{"compound": "La₄PdIn₃", "space_group": "P4/mmm, #123", "method": "r2SCAN", "colour CIELAB (L*)": 81, "colour CIELAB (a*)": -3, "colour CIELAB (b*)": 5, "colour CIELAB (C*)": 6}
{"compound": "CuMgNiF₆", "space_group": "P4₂nm, #102", "method": "r2SCAN+U", "electron density of states mass [m_e]": 7.7, "effective density of conduction states at 300 K [per cm³]": 5.3e+20, "distance to the next conduction band of its spin [eV]": 2.81, "hole density of states mass [m_e]": 44, "effective density of valence states at 300 K [per cm³]": 7.4e+21, "distance to the next valence band of its spin [eV]": 0.64}
{"compound": "ZrBi₄", "space_group": "I4̄2m, #121", "method": "r2SCAN+rVV10", "interband ε2 (3 eV)": 17, "interband ε2 (5 eV)": 8.1}
{"compound": "Pt₅In₂S₆", "space_group": "P2₁/c, #14", "method": "r2SCAN", "gap slope with pressure [meV/GPa]": -48.4, "calculated gap slope with log volume [eV]": 3.30, "calculated least direct gap slope with log volume [eV]": 3.27, "hydrostatic bulk modulus [GPa]": 68.3}
{"compound": "Ca(XeF₂)₄(AsF₆)₂", "space_group": "P2₁, #4", "method": "r2SCAN+rVV10 shifted to the HSE06 gap", "refractive index at 589 nm (at 20° from c)": 1.54, "refractive index at 589 nm (along b)": 1.56, "refractive index at 589 nm (at 41° from a)": 1.61}
{"compound": "Ba₂CoPaO₆", "space_group": "Fm3̄m, #225", "method": "HSE06", "calculated least direct gap [eV]": 4.40, "calculated band gap with spin-orbit coupling [eV]": 4.37}
{"compound": "Sr₆Pd₅O₁₅", "space_group": "C2, #5", "method": "r2SCAN", "elastic constant (C11) [GPa]": 185, "elastic constant (C12) [GPa]": 58.7, "elastic constant (C13) [GPa]": 92.8, "elastic constant (C22) [GPa]": 140, "elastic constant (C23) [GPa]": 71.2, "elastic constant (C33) [GPa]": 135}
{"compound": "SrAu₅Al₂", "space_group": "Immm, #71", "method": "r2SCAN", "mean Bader charge (Sr) [e]": 1.48, "mean Bader charge (Au) [e]": -1.05, "mean Bader charge (Al) [e]": 1.88}